{"formula": "Y₃Au₂Ag₃(101̄0) surface", "sg": "#189", "case": "film thickness 12.8 Å", "xc": "TM", "density of states within about 0.2 eV of the Fermi level [states/eV per atom]": 0.833}
{"formula": "Ta₃Nb₃PdPt", "sg": "#146", "xc": "r2SCAN", "volume [Å³ per atom]": 17.3}
{"formula": "Sc₁₄Hf₁₄Ir₁₉Pd₂", "sg": "#1", "case": "pair in the far arrangement", "xc": "OFR2", "density of states within about 0.4 eV of the Fermi level [states/eV per atom]": 0.408}
{"formula": "HgTl₂SnI₄(010) surface", "sg": "#12", "case": "film thickness 9.3 Å", "xc": "r2SCAN", "electron affinity [eV]": 3.32}
{"formula": "Fe₂Pd₆Au", "sg": "#69", "xc": "PBEsol", "volume [Å³ per atom]": 14.3}
{"formula": "Cs3F2Cl", "sg": "P-3m1", "case": "(10-10) surface, 7.6 Å film", "xc": "r2SCAN", "surface energy [J/m²]": 0.33}
{"formula": "stannite-type Cu₂HgGeS₄", "case": "silicon replacing mercury (Si_Hg), 1 out of 4", "xc": "PBEsol", "remark": "doubtful: the moment doesn't fit the electron count, so bands are partly filled on this k-mesh", "net spin moment of the cell [μB]": 0.510, "largest spin moment on one atom [μB]": 0.042}
{"formula": "Cd₂Hg₂STe₃", "sg": "#25", "case": "selenium replacing tellurium (Se_Te) (site 1 of 3), 1 out of 12", "xc": "HSE06", "calculated widest gap near the Fermi level [eV]": 0.588, "calculated gap between filled and empty levels [eV]": 0.588}
{"formula": "In₃GaAs₂P₂", "sg": "#25", "xc": "PBEsol", "volume [Å³ per atom]": 25.4}
{"formula": "Sn₁₁PbSi₂O₁₆", "sg": "#25", "xc": "HSE06", "lattice constant a [Å]": 7.359, "lattice constant b [Å]": 7.418, "lattice constant c [Å]": 10.30}
{"formula": "Sr3PtPd8", "sg": "C2/m", "case": "Cd substituting for Pd (7-fold site), 1 in 24", "xc": "HSE06", "density of states within about 0.4 eV of the Fermi level [states/eV per atom]": 0.421}
{"formula": "SrCa₂Te₃(001) surface", "sg": "#71", "case": "film thickness 6.8 Å", "xc": "r2SCAN", "electron affinity [eV]": 3.03}
{"formula": "Nb₂Mo₃(110) surface", "sg": "#123", "case": "film thickness 9.0 Å", "xc": "r2SCAN", "work function [eV]": 4.42}
{"formula": "Mg₃Pt₂PdGa₃", "sg": "#157", "case": "neutral gallium on the platinum site (Ga_Pt), 27-site supercell", "xc": "r2SCAN", "mean outward shift of the defect site's first shell of neighbours [Å]": 0.064, "largest shift of a host atom [Å]": 0.230}
{"formula": "AmOCl(100) surface", "sg": "#129", "case": "film thickness 5.9 Å", "xc": "HSEsol", "remark": "doubtful: it includes the strain energy of another functional's geometry", "surface energy [J/m²]": 0.91}
{"formula": "Sc2AsSb", "sg": "R-3m", "case": "Te substituting for Sb, 1 in 7", "xc": "PET-MAD-S 1.6 (machine-learned potential)", "substitution energy [eV]": -0.95}